Q: What does r2SCAN on HSE06 geometries give for a Mo dopant on an Al site (MoAl) in α-aluminum oxide in R-3c (charge +1, spin 1, about C1 symmetry, nucleus: Mo with 6 O at 1.94 to 2.05 Å, part of the defect and with the most spin) (remark: transition-metal guests' couplings missed their lab check; the orbital term is left out, and may be large)?
A: The ⁹⁵Mo Fermi-contact hyperfine constant is 84.6 MHz and the anisotropic ⁹⁵Mo hyperfine constant b (A∥ = a + 2b) is -12.3 MHz.

Q: What does PBEsol on HSE06 geometries give for a Mo dopant on a Ti site (MoTi) in rutile titania in P4_2/mnm (charge -1, spin 3/2, about D2h symmetry, nucleus: Mo with 6 O at 2.05 to 2.06 Å, part of the defect and with the most spin) (remark: transition-metal guests' couplings missed their lab check; the orbital term is left out, and may be large)?
A: The ⁹⁵Mo Fermi-contact hyperfine constant is 43.0 MHz and the anisotropic ⁹⁵Mo hyperfine constant b (A∥ = a + 2b) is 1.16 MHz.